Calculated properties

formula	space group	method	volume [Å³/atom]
orthorhombic titanium vanadium carbide TiV₂C	Cmcm, #63	r²SCAN	11.4
trigonal K₃AtBr₂	P-3m1, #164	r2SCAN+rVV10	38.5
monoclinic CrMn₂Se₃S	Cm, #8	r²SCAN	19.8
LaYPtCu	Amm2	r²SCAN	23.5
Fr2AuCl4	P4/mmm	r2SCAN+rVV10	38.9
tetragonal titanium chromium germanide TiCrGe	I4/mmm, #139	r²SCAN	15.2
NiRh2Cu6	P-1	r²SCAN	11.9
trigonal ordered WTe₀.₅SeS₀.₅	P3m1, #156	r2SCAN+rVV10	21.1
monoclinic Ca-Pt-Ga-Sn compound CaPtGaSn	C2/m, #12	r²SCAN	20.9
Ca2AgSi2	C2/m	r²SCAN	22.1
orthorhombic yttrium scandium gold silicide YSc₂Au₄Si₄	Immm, #71	r²SCAN	17.8
Sr3CaGe2	Ibam	r²SCAN	34.2
ScAu2Al2	P4/nmm	r²SCAN	18.5
La3Ir4Sn4	I-43m	r²SCAN	23.9
monoclinic magnesium palladium phosphide MgPd₈P₂	C2/m, #12	r²SCAN	15.0
orthorhombic Y-Pd-In compound Y₅Pd₂In₄	Pbam, #55	r²SCAN	24.4